DFT results

crystal & symmetry & case & method & remark & result & measured \\
\hline
As2Se3 & C2/m & sheet, 3 layers & HSE03 & - & calculated direct gap E$_{g}$,dir 1.047 eV & bulk As2Se3 (phase not stated): smallest direct gap 2.0 eV (single crystal, 300 K, optical absorption) \\
orthorhombic RuB$_{2}$(100) & - & 4.3 Å thick & r2SCAN+rVV10 & doubtful: it includes the strain energy of another functional's geometry & E$_{surf}$ 3.1 J/m² & - \\